Calculated properties

Compound; Space group; Case; Functional; Remark; Surface energy [J m⁻²]; experiment
(100) CaNO2Ta surface; I4/mcm, No. 140; 5.4 Å thick; r²SCAN; -; 1.22; -
(110) Mg3Sr4Zn2 surface; C2/m, No. 12; 8.5 Å thick; HSE; doubtful: it includes the strain energy of another functional's geometry; 0.63; -
(100) AsIn2Pd3 surface; Cmc2_1, No. 36; 11.6 Å thick; optPBE-vdW; doubtful: it includes the strain energy of another functional's geometry; 0.99; -
(100) CoLaNiP2 surface; I-4m2, No. 119; 7.6 Å thick; HSE; doubtful: it includes the strain energy of another functional's geometry; 1.40; -
(010) AuCu4 surface; Immm, No. 71; 5.3 Å thick; HSE; doubtful: it includes the strain energy of another functional's geometry; 1.29; Cu0.8Au0.2 (alloy): mean surface energy 1.16 J/m² (1123 K)
(001) AsK surface; P2_12_12_1, No. 19; 17.3 Å thick; r²SCAN; -; 0.23; -
(010) BaGe2Sr surface; Pmc2_1, No. 26; 6.3 Å thick; r2SCAN+D3(BJ)-ATM; -; 0.70; -
(11-20) CdPb2Se4Sn surface; R3m, No. 160; 10.5 Å thick; LDA; doubtful: it includes the strain energy of another functional's geometry; 0.47; -
Hf3Si; I-4; (110) surface, 7.6 Å film; MS-PBEl; doubtful: it includes the strain energy of another functional's geometry; 1.95; -
(100) CsNaTe surface; P4/nmm, No. 129; 13.1 Å thick; PET-OMat-S (machine-learned potential); -; 0.24; -
(010) AlGaIn2Se6 surface; C2/c, No. 15; 8.2 Å thick; GGA-PBEsol; -; 0.23; -
(100) CoNiTa surface; I4mm, No. 107; 7.8 Å thick; r²SCAN; doubtful: it includes the strain energy of another functional's geometry; 2.97; -